Calculated properties

| Formula | Case | Functional | Remark | Forward activation barrier from the adsorbed reactant [eV] |
|---|---|---|---|---|
| the reaction CH3C(CH2)C(CH3)CH2O* → dmbd* + O* on Ru(10-15) | dmbd: 2,3-dimethylbutadiene | optB88-vdW//rev-vdW-DF2 | the same calculation in rev-vdW-DF2 missed its lab check | 0.74 |